Calculated properties

HSE06 on r2SCAN geometries gives an O atom (bonded to 2 Ga and 1 Zn at 1.83 to 2.01 Å) in amorphous gallium-zinc oxide (1:1 Ga:Zn) (defect-free, melt-quenched sample 7) (remark: such values missed their lab check; a learned potential made the glass) a NQCC C_Q for ¹⁷O of 5.18 MHz.
LAK on r2SCAN geometries gives an O atom (bonded to 2 Ga and 1 Zn; 3.42 Å from the defect) at an O vacancy (charge +2; the missing O was bonded to 1 In, 2 Ga and 1 Zn; nearest metals Ga at 1.9 Å, Zn at 2.2 Å, In at 2.3 Å, Ga at 2.4 Å and Ga at 3.5 Å) in amorphous indium gallium zinc oxide with an atomic ratio of In:Ga:Zn = 1:4:1 (remark: such values missed their lab check; a learned potential made the glass; includes a lasting rearrangement of the glass) a NQCC C_Q for ¹⁷O of 3.58 MHz.
PBEsol ΔSCF on r2SCAN+rVV10 geometries gives a C atom (in a molecule with no bond to the surface; bonded to 2 H, C and Zn; one of 2 alike) of intact adsorbed ZnEt2 on α-cristobalite SiO2(101) with 2.4 OSiMe3 and 2.4 OH per nm² (coverage 0.61 per nm²) (remark: not checked against measurements; one of several forms of this termination) a ΔBE(C 1s) relative to C bonded to 2 H, C and Zn in gaseous ZnEt2 of -1.28 eV.
r2SCAN gives molybdenum monocarbide(10-10) surface (P-6m2, #187) (stepped WC-type slab (17.7 Å thick, 5.64 × 5.82 Å lateral cell), one of its two surfaces, C at 2.32 Å depth below the top atom) a q_Bader of -1.32 e and a minimum C-Mo distance of 2.181 Å.
r2SCAN predicts that antipolar orthorhombic (Pbca) HfO2 doped with 6.25 cat.% Ce (epitaxial constraint: polar phase (001), biaxial strain +3%, orientation of lowest energy for this phase, 1 SQS, Hf30Ce2O64) (remark: not checked against measurements) has an energy above the polar Pca2_1 film of -12.9 meV per formula unit.
PBE0-D3(BJ)/SMD//B3LYP-D4 gives the cleavage of the Si–Si bond in the Si cluster model SiF3-Si(OH)3 by aqueous HF2⁻ (plus 3 explicit H2O, etchant conc. 1 M, proceeding associatively) (remark: this method missed its lab check) a ΔG(separated reactants → reactant complex) at 25 °C of -2.1 kJ/mol, a ΔG of the first intermediate (adduct) vs. separated reactants at 25 °C of -20.3 kJ/mol, a ΔG(separated reactants → TS2) for Si–F bond formation with transfer of H at 25 °C of 4.7 kJ/mol, a Gibbs free energy of the second intermediate (adduct) relative to the separated reactants at 25 °C of -5.1 kJ/mol, a TS3 Gibbs energy relative to the reactant asymptote, Si-Si bond rupture, 25 °C of 52.0 kJ/mol and an INT3 free energy at 25 °C referenced to infinitely separated reactants (after bond scission, with a new group on the reaction center) of 39.8 kJ/mol.
PBEsol gives the band of the antisymmetric C-H stretch of CH3 bonded to Al (2 modes per cell) at the reacting site after the step O-H* + AlMe3 → O-AlMe2* + CH4 on hydroxylated monoclinic HfO2(-111), with 2.3 terminal OH and 2.3 bridging OH per nm² (1.3 nm² cell) (remark: not checked against measurements; the product may have lower forms) an absolute IR intensity A per cell (E-field perpendicular to the surface) of 4.6 km/mol.
rev-vdW-DF2 predicts that SiH3SiHSiH3 adsorbed on a MnP-type RhSi(011) slab (axes b < a < c), Si-terminated and precovered with 10.1 F per nm² (A = 1.58 nm²) (remark: the surface itself rearranges; an adsorbed state may be short-lived; the layer has a lower arrangement that the search missed; may include a further rebuilding of the surface) has a shortest Si–Rh bond length between adsorbate and surface of 2.35 Å, a shortest H–Rh bond length between adsorbate and surface of 1.62 Å, a shortest adsorbate-surface Si-Si bond length of 2.88 Å, a d_max(Si-H) within the adsorbate of 1.80 Å and a maximum Si–Si bond distance in the adsorbate of 2.37 Å.
r2SCAN gives cleavage fracture on a (110) plane decorated with Al_Ru substitutional defects in ruthenium aluminide (Pm-3m, #221) (1 Al per 4 primitive cells of the plane (1.99 nm⁻²), neutral simulation cell, cut across the 2.11 Å gap between planes, mixed Ru/Al outer layer on both faces) (remark: r2SCAN probably overstates the clean faces' magnetism) an unrelaxed E_sep (opening δ = 0.25 Å) of 0.363 J/m2, an unrelaxed E_sep (opening δ = 0.45 Å) of 0.957 J/m2, an unrelaxed E_sep (opening δ = 0.55 Å) of 1.287 J/m2, an unrelaxed E_sep (opening δ = 0.65 Å) of 1.618 J/m2, an unrelaxed E_sep (opening δ = 0.9 Å) of 2.384 J/m2 and an unrelaxed E_sep (opening δ = 1.4 Å) of 3.468 J/m2.
HSE06 on r2SCAN geometries gives an O atom (bonded to 4 In at 2.06 to 2.25 Å) in amorphous indium gallium zinc oxide with an atomic ratio of In:Ga:Zn = 10:1:1 (defect-free, melt-quenched sample 5) (remark: such values missed their lab check; a learned potential made the glass; the sign means little, as η is near 1) a NQCC C_Q for ¹⁷O of 1.62 MHz.
harmonic transition-state theory on rev-vdW-DF2 gives the reaction C2H6* → C2H5* + H* on Al-terminated D023-ZrAl3(110) (remark: this method missed its lab check on barriers) a decadic logarithm of the forward rate coefficient in s⁻¹ at 200 °C of -1.3, a decadic logarithm of the forward rate coefficient in s⁻¹ at 300 °C of 0.9, a decadic logarithm of the forward rate coefficient in s⁻¹ at 400 °C of 2.4, a log₁₀(k_−1/s⁻¹), reverse step, per site with θ = 1 for each reacting adsorbate, T = 300 °C of 2.7 and a log₁₀ of the surface reaction probability per collision from the gas phase at 300 °C of -11.1.
PBEsol predicts that the band of the rock of CH3 bonded to Ga (the 2nd highest in wavenumber of 3 such; 2 modes per cell) at the reacting site after the step GaMe3 → GaMe2* + Me* on bare Ir(111) surface (simulation cell of 1.0 nm²) (remark: not checked against measurements; the product may have lower forms) has an absolute IR intensity A per cell (E-field perpendicular to the surface) of 0.2 km/mol.
HSE06 predicts that a Co dopant on a Ti site (Co(Ti)) in tetragonal strontium titanate (charge 0, spin 1/2, about C1 symmetry, nucleus: Sr with 12 O at 2.68 to 2.83 Å, 3.33 Å from the atom with the most spin) (remark: some of the distortion may be the host's own) has a C_Q(⁸⁷Sr) of -4.23 MHz, a quadrupole asymmetry parameter of 0.62, a Voronoi spin population of the atom of 0.001 electrons and a spin-up minus spin-down s occupation in the atom's PAW sphere of 0.001 electrons.
ωB97M-V//ωB97X-D3(BJ) predicts that the gas-phase reaction WOF4 + (CH3)2NNH2 → WO(CH3N(CH3)NH)F3 + HF has an Eckart tunneling correction factor for the highest transition state at 100 °C of 1, an Eckart tunneling correction factor for the highest transition state at 200 °C of 1, an Eckart tunneling correction factor for the highest transition state at 300 °C of 1 and an Eckart tunneling correction factor for the highest transition state at 400 °C of 1.
LDA gives polar orthorhombic (Pca21) Hf0.5Zr0.5O2 with Sn on 6.25% of the cation sites ((111) film, in-plane biaxial strain +2%, a single quasi-random Hf15Zr15Sn2O64 configuration) (remark: not checked against measurements) a ⟨ε^S⟩, static relative permittivity of 24.9, an ε_⊥ (static, normal to the film plane, fixed strain) of 23.1, a mean optical dielectric constant of 5.31, a static dielectric constant along the long a axis at fixed strain of 20.7, a constant-strain static dielectric constant, b-axis component of 27.1 and an ε_33^S (static, polar axis c) of 27.0.
r2SCAN gives a Nb dopant on a Zr site next to an O-site vacancy (Nb(Zr)–V(O)) in monoclinic zirconia (P21/c, #14) (net charge +1, at the O lattice position having 3 Zr atoms 2.05 to 2.16 Å away) (remark: the vacancy's electrons may be shared out unevenly) an O QTAIM charge (single atom, 2.0 Å from the defect centre, lower-valued of 2 site types there) of -1.35 e, a net Bader charge of one oxygen atom located 2.0 Å from the center of the defect, for the higher-valued of 2 kinds of site there of -1.27 e, a Bader charge of one O atom 2.1 Å from the defect center of -1.24 e, a Bader charge of one O atom 2.4 Å from the defect center of -1.35 e, a Bader charge of one Zr atom 2.5 Å from the defect center of 2.42 e and a Bader charge of one Zr atom 2.6 Å from the defect center of 2.48 e.
rev-vdW-DF2 predicts that HCOOH* + I* → HCOO* + HI* over Mo(321) at an I precoverage of 5.4 per nm² (A = 1.11 nm²) (remark: this method missed its lab check on clean surfaces' barriers; the layer rearranges into a higher form than its reference, and a lower one may exist; the path's real top is probably higher; only an estimate, as no saddle converged; it binds differently on the clean surface) has a change in transition-state energy from the clean surface, with both energies relative to the gas of 2.01 eV.
r2SCAN predicts that the substitutional Co-Mn pair (both on Cu sites) in copper (Fm-3m, #225) (108-site cell, d = 4.38 Å (sites 4.37 Å apart), 2 host neighbours in common, FM-aligned moments) has a change in total relaxation volume on association of the two defects of -0.2 Å3, a maximum host-atom displacement of 0.03 Å, a partial charge on cobalt from Bader analysis of 0.19 e, a minimum Co-Cu distance of 2.52 Å, a displacement of Co from the ideal lattice site of 0.01 Å and a partial charge on manganese from Bader analysis of 0.72 e.
rev-vdW-DF2 predicts that the splitting of adsorbed SiI2 into adsorbed SiI and one iodine adatom on the silicon-terminated (210) face of HfSi (axis lengths b < c < a) (remark: this method missed its lab check) has an E_a from the adsorbed reactant of 0.14 eV and an E_TS − E(gas-phase reactant) of -3.06 eV.
r2SCAN predicts that an In atom (bonded to 6 O; 3.66 Å from the defect) at an O vacancy (charge 0; the missing O was bonded to 4 Zn; nearest metals Zn at 1.6 Å, Zn at 1.7 Å, Zn at 1.8 Å, Zn at 2.4 Å and Zn at 3.4 Å) in amorphous indium-zinc oxide (1:2 In:Zn) (remark: not checked against measurements; a learned potential made the glass; with the core hole its sign may differ) has a ΔE_B(In 1s, initial state) with respect to the pristine-film In average of 0.00 eV and an initial-state contribution to the In 1s binding energy shift, referenced to the same atom with no defect present of -0.05 eV.
RPBE//rev-vdW-DF2 gives the reaction Rh(cod)(Cp)* → Rh(cod)* + (Cp)* on Rh(100) (cod: 1,5-cyclooctadiene) (remark: the path may rise further; only an estimate, as no saddle converged) an E_a from the adsorbed reactant of 0.79 eV and an E_TS − E(gas-phase reactant) of 0.52 eV.
r2SCAN+rVV10 gives interstitial O in MgZnSe2 (P-4m2) (an ordered alloy) a net atomic charge of O from Bader analysis, defect charge state +1 of -1.28 e, a net atomic charge of O from Bader analysis, defect charge state 0 of -1.32 e and a net atomic charge of O from Bader analysis, defect charge state -2 of -1.51 e.
rev-vdW-DF2 gives one hydrogen atom incorporated on the titanium sublattice of TiSi at 0.4 Å below the Si/Ti-terminated (210) face (axes b < c < a, H sits at the side of the vacancy, whose formation is included) a H z-coordinate relative to the top atoms of the clean slab (positive towards vacuum) of 0.48 Å, a H offset from the lattice site of 2.11 Å, a shortest H–Si distance of 1.59 Å, a shortest H–Ti distance of 2.03 Å, a net charge on hydrogen (Bader partitioning) of -0.61 e and a maximum host-atom displacement of 0.23 Å.
HSE06 gives Se on O's site in bixbyite In2O3 (Ia-3) (net spin 0 μB at charge +4 and 1 μB at charge +3) (remark: it has rearranged away from the named sites; one charge is never the lowest (negative U)) a (3+/4+) thermodynamic transition level above the valence band edge of 2.01 eV and a (3+/4+) thermodynamic transition level below the conduction band edge of 0.60 eV.